{"compound": "Ba2InSn3", "space_group": "Fmmm", "method": "r2SCAN", "formation energy [eV/atom]": -0.61}